PBEsol gives a (100)-oriented film of Rb2NiSb2 (thickness t ≈ 7 Å (ordered-cell indices), As substitution at the outermost Sb sites) an average nearest-neighbour interatomic distance of 2.766 Å, a thickness between the outermost atoms of 5.596 Å and a nearest-neighbor distance between a substituted site and the rest of the film of 2.285 Å. r2SCAN+rVV10 gives KFeAgF6 [C2, no. 5] (remark: doubtful) a calculated maximum bandgap in the neighbourhood of the Fermi energy of 1.375 eV. r2SCAN gives a Ga-on-Zn substitution in Ti2Pt3Zn2 [R-3m, no. 166] (on 1 of 8 sublattice sites) an energy of substitution of -0.03 eV. HSE06 gives the (110) surface plane of RuPd5GeSi2 [Amm2, no. 38] (5.2 Å thick layer) a calculated band gap of 0.00 eV.